Calculated properties

crystal, system, functional, remark, a_iso for ⁶⁹Ga [MHz], ⁶⁹Ga hyperfine tensor eigenvalue closest to zero [MHz], intermediate-magnitude ⁶⁹Ga A-tensor principal component [MHz], ⁶⁹Ga hyperfine coupling A_zz (largest-magnitude principal value) [MHz]
amorphous Ga2O3, "Ga atom (neighbours O at 1.81, 1.83, 1.90 and 1.90 Å; nearest metal Ga at 3.02 Å; 4.14 Å from the defect) at interstitial H (charge 0; as H on metal; nearest metals Ga at 1.8 Å, Ga at 1.9 Å, Ga at 2.4 Å, Ga at 2.9 Å and Ga at 3.0 Å)", r²SCAN, a learned potential made the glass; the structure isn't a minimum in HSE06; this method's Ga and In couplings were 30 to 70% too small in two measured radicals; the isotropic part lacks core polarization; this form is never the stable one in HSE06, 31.3, 28.1, 28.4, 37.4